## CuBe2GaSe4 [#121]
DD-r2SCANH with spin-orbit coupling results
Eg^dir − Eg (DD-r2SCANH): 0.16 eV

## Ba3Nb2O7 [#139]
r2SCAN results
λ × mean-squared phonon energy: 378 meV²
α²F-weighted log-average phonon energy from r2SCAN, including any correction for SOC: 32.0 meV

## HfTa2Te6 [#12]
optB86b-vdW results
volume: 28 Å³/atom

## Ba3Sr4O7 [R-3m], temperature: 300
HSE06 results
HSE06 BTE lattice thermal conductivity κL in the best-conducting direction at room temperature: 3.51 W/(m·K)
isotopically pure mean κL at room temperature (HSE06, BTE): 3.40 W/(m·K)
four-phonon scattering fraction for heat-carrying phonons at room temperature (BTE, HSE06): 16.7 %
phonon MFP at 50% of cumulative κL at room temperature from the HSE06 Boltzmann transport equation: 12.0 nm
BTE-calculated a-axis lattice thermal conductivity κL at room temperature at the HSE06 level: 3.51 W/(m·K)
HSE06 phonon thermal conductivity in the b direction at room temperature from Boltzmann transport theory: 3.51 W/(m·K)

## Ag2CdO4 [#141]
r2SCANh results
calculated E_gap: 1.7 eV

## N2O [Pnma]
rev-vdW-DF2 results
crystal density: 1.52 g/cm3
ΔE vs. competing phases: 190 meV atom⁻¹
lab value: N2O (solid, Pa-3): density 1.605 g/cm³ (78 K)

## L21 Co2TiSi
r2SCAN, quasi-harmonic to first order results
mean linear thermal expansion coefficient at room temperature from r2SCAN: 8.0 ppm/K
mean linear CTE (300–1000 K, r2SCAN): 8.7 ppm/K
r2SCAN Grüneisen parameter γ at room temperature: 1.62
thermal pressure coefficient αK_T at room temperature calculated with r²SCAN: 5.09 MPa/K

## Ca5Ga6O14 [#36]
an optimally tuned hybrid with spin-orbit coupling results
calculated E_gap: 6.1 eV

## Ca2In2SeS4 [P-3m1], (0001) surface
r2SCAN+rVV10 results
surface formation energy: 0.1 J/m^2

## Co5Al4Ge [#166], gap: HSE06, wavelength: 193, period: 100, width: 30, height: 150
r2SCAN, with independent particles results
film n at 193 nm: 2.75
k (film, λ = 193 nm): 2.20

## Cu2GeTeS2 [#9]
TASK results
calculated offset of the lowest direct gap above the band gap from the TASK meta-GGA: 0.00 eV

## Cr5Si [#65]
r2SCAN results
E_form: -0.1 eV per atom